Simulation summary

Within optB88-vdW//rev-vdW-DF2, the reaction TiCpCl3* → TiCpCl2* + Cl* on Si-terminated C54-TiSi2(111) precovered with 8.8 Cl per nm² (surface cell area 1.36 nm²) (remark: the same calculation in rev-vdW-DF2 missed its lab check on clean surfaces' barriers; the layer has a lower arrangement that the search missed; the surface itself rearranges; counts from the reactant's rearranged layer; the top may be too high, as its layer is in a higher form than the reactant's; the search may have missed a lower arrangement of the layer; may include a further rebuilding of the surface; no saddle, and the path may rise further) is found to have an apparent activation energy along the proposed path, relative to the reactant in the gas phase of 1.28 eV.
Within RPBE//rev-vdW-DF2, the dissociation of adsorbed Si₃H₈ into adsorbed SiH₃SiH₂ and SiH₃ on Si-terminated TaSi₂(101̄2) with 15.7 preadsorbed F atoms per nm² (surface cell area 1.53 nm²) (remark: the layer has a lower arrangement that the search missed; the surface itself rearranges; counts from the reactant's rearranged layer; the search may have missed a lower arrangement of the layer; may include a further rebuilding of the surface; no saddle, and the path may rise further) is found to have an apparent activation energy along the proposed path, relative to the reactant in the gas phase of 2.74 eV.
Ni(CO)₄* → Ni(CO)₃* + CO* on the (110) face of NiAl, Al/Ni-terminated, with 2.1 CH₃CH(CH₂)CH₃ nm⁻² preadsorbed (surface cell area 0.94 nm²) was studied in r²SCAN+rVV10//rev-vdW-DF2 (remark: the same calculation in rev-vdW-DF2 missed its lab check on clean surfaces' barriers; no saddle, as the path falls straight to the products; the top lies below the separated reactants or products), where its apparent activation energy along the proposed path, relative to the reactant in the gas phase equals -2.23 eV.
Within rev-vdW-DF2, the reaction Al(C2H5)2I* → Al(C2H5)I* + C2H5* on Al/Cu-terminated θ-CuAl2(101) (remark: this method missed its lab check; the barrier may be far too high, as the path may not begin at the reactant's lowest pose; no saddle was found on the path) is found to have an apparent activation energy along the proposed path, relative to the reactant in the gas phase of -1.19 eV.
BH₂OC(CH₃)(CHC(CH₃)(O))(a) → BHOC(CH₃)(CHC(CH₃)(O))(a) + H(a) on iridium(100) was studied in r²SCAN+rVV10//rev-vdW-DF2 (remark: the same calculation in rev-vdW-DF2 missed its lab check; no saddle was found on the path), where its apparent activation energy along the proposed path, relative to the reactant in the gas phase equals -2.93 eV.
the reaction AlCl3* → AlCl2* + Cl* on Al-terminated γ-TiAl(110) precovered with 8.8 CH3 per nm² (surface cell area 1.37 nm²) was studied in r²SCAN+rVV10//rev-vdW-DF2 (remark: the same calculation in rev-vdW-DF2 missed its lab check on clean surfaces' barriers; the layer has a lower arrangement that the search missed; the surface itself rearranges; counts from the reactant's rearranged layer; the search may have missed a lower arrangement of the layer; may include a further rebuilding of the surface; the layer is metastable; any barrier to entering the layer is left out; no saddle, and the path may rise further; the slab's lower magnetic state isn't used), where its apparent activation energy along the proposed path, relative to the reactant in the gas phase equals -1.12 eV.
Within RPBE//rev-vdW-DF2, the dissociation of adsorbed Si₃H₈ into adsorbed SiH₃SiH₂ and SiH₃ on Si-terminated NiSi₂(111) with 8.7 preadsorbed Cl atoms per nm² (surface cell area 1.15 nm²) (remark: the surface itself rearranges; no saddle, and the path may rise further; the top lies below the separated reactants or products) is found to have an apparent activation energy along the proposed path, relative to the reactant in the gas phase of 2.94 eV.
HCl* → Cl* + H* on Rh(100) was studied in r²SCAN+rVV10//rev-vdW-DF2 (remark: the same calculation in rev-vdW-DF2 missed its lab check; no saddle, as the path falls straight to the products; a reactant or product has no intact minimum), where its apparent activation energy along the proposed path, relative to the reactant in the gas phase equals -0.37 eV.
the cleavage of adsorbed Si₃H₈ to adsorbed SiH₃SiH₂SiH₂ plus adsorbed H on Ni/Si-terminated NiSi(111) precovered to 1.9 dmap per nm² (1.54 nm² cell, dmap: 1-dimethylamino-2-propoxide) was studied in RPBE//rev-vdW-DF2 (remark: the layer has a lower arrangement that the search missed; getting through the layer probably has a higher barrier; no saddle, as the path falls straight to the products), where its apparent activation energy along the proposed path, relative to the reactant in the gas phase equals 0.51 eV.
Si₂H₆(ads) → 2 SiH₃(ads) on NbSi₂(101̄2) (Si-terminated) with a preadsorbed I coverage of 5.2 nm⁻² (surface cell area 1.53 nm²) was studied in r²SCAN+rVV10//rev-vdW-DF2 (remark: the same calculation in rev-vdW-DF2 missed its lab check on clean surfaces' barriers; the layer rearranges into a higher form than its reference, and a lower one may exist; any barrier to entering the layer is left out; no saddle, and the path may rise further), where its apparent activation energy along the proposed path, relative to the reactant in the gas phase equals 1.31 eV.
the conversion of adsorbed O₃ to adsorbed O₂ plus adsorbed oxygen on Ru(101̄5) covered beforehand by 1.2 DMPD per nm² (1.69 nm² cell, dmpd: 2,4-dimethylpentadienyl) was studied in r²SCAN+rVV10//rev-vdW-DF2 (remark: the same calculation in rev-vdW-DF2 missed its lab check on clean surfaces' barriers; no saddle was found on the path), where its apparent activation energy along the proposed path, relative to the reactant in the gas phase equals -4.39 eV.
Within RPBE//rev-vdW-DF2, the dissociation of adsorbed Co(CH₂CHCH₂)(CO)₃ into adsorbed Co(CH₂CHCH₂)(CO)₂ and CO on Si-terminated CoSi₂(111) with 6.1 preadsorbed I atoms per nm² (surface cell area 1.49 nm²) (remark: the barrier may be far too high, as the path may not begin at the reactant's lowest pose; the layer rearranges into a higher form than its reference, and a lower one may exist; the search may have missed a lower arrangement of the layer; no saddle was found on the path) is found to have an apparent activation energy along the proposed path, relative to the reactant in the gas phase of 2.10 eV.